Q: What does DFT-r2SCAN give for La3YNi4 in Pmm2?
A: The resistivity × MFP, worst axis is 28.5 ×10⁻¹⁶ Ω m².

Q: What does DFT-r2SCAN give for Pd6AuIn2 in C2/m, monoclinic?
A: The resistivity × MFP, worst axis is 11.8 ×10⁻¹⁶ Ω m².